r2SCAN gives Hf4CuSi3 (space group Pmm2, no. 25) a hafnium 5d density of states at the Fermi energy per eV per hafnium atom of 0.76, a copper 3d density of states at the Fermi energy per eV per copper atom of 0.16 and a silicon 3p density of states at the Fermi energy per eV per silicon atom of 0.094.